Computed values

Q: What does PBEsol ΔSCF on r2SCAN+rVV10 geometries give for a Zr atom (in C3H9NOZr; bonded to N and O, and to 3 O of the surface) of the adsorbed product of the step (O)2Zr(NEtMe)2* + H2O → (O)2Zr(NEtMe)(OH)* + HNEtMe (earlier: Zr(NEtMe)4 binds at O-H and loses NEtMe as HNEtMe, then the grafted group loses NEtMe as HNEtMe to another O-H) on hydroxylated m-ZrO₂(1̄11) at a bridging OH coverage of 4.5 nm⁻² (0.75 nm⁻² coverage) (remark: not checked against measurements; the product may have lower forms; less sure for a transition metal in a compound)?
A: The core-level Zr 3d5/2 binding-energy shift (relative to Zr bonded to 4 N in gaseous Zr(NEtMe)4) is 0.26 eV.

Task: estimate the PBEsol ΔSCF on r2SCAN+rVV10 geometries result for a Zr atom (in C9H17N2Zr; bonded to 2 N and 5 C, and to 2 N of the surface) of the adsorbed product of the step N-H* + ZrCp(NMe2)3 → N-Zr(C5H5)(NMe2)2* + HNMe2 on AlN(101̄0) with one NH₂ adsorbed at each top-layer Al site and one H at each top-layer N site (1.08 nm⁻² coverage) (remark: not checked against measurements; the product may have lower forms; less sure for a transition metal in a compound).
Answer: core-level Zr 3d5/2 binding-energy shift (relative to Zr bonded to 3 N and 5 C in gaseous ZrCp(NMe2)3) -1.13 eV